Calculations on RbCu(OH)4 in C2/m (scheme: MBD-FI, parts: layers) with HSE06+MBD-FI (on r2SCAN+rVV10's structures) (remark: unreliable with an alkali metal) yield a HSE06 exfoliation energy per unit area with many-body dispersion (MBD-FI) of 35.4 meV/Å². Calculations on Ag2MgGeO4 in I-4 with HSE06 hybrid DFT yield a theoretical min. direct gap of 2.18 eV and a theoretical band gap with SOC of 1.92 eV.